Within PBE, monoclinic H2YGaO4 (Pm, no. 6) is found to have a shortest bond length from H to its first coordination sphere of 1.013 Å and a maximum first-shell bond length around hydrogen of 1.022 Å.

InCuH2O2 (C2) was studied in PBEsol, where its shortest bond length from H to its first coordination sphere equals 0.989 Å and its maximum first-shell bond length around hydrogen equals 0.989 Å.

CoPbH3 (Cmcm) (+2.4% biaxial strain in the (010) plane) was studied in rVV10 (remark: doubtful), where its shortest bond length from H to its first coordination sphere equals 0.903 Å.

Within PBE, monoclinic hafnium zirconium titanium hydride Hf2ZrTi3H6 (Pm, no. 6) is found to have a shortest bond length from H to its first coordination sphere of 1.865 Å and a maximum first-shell bond length around hydrogen of 2.417 Å.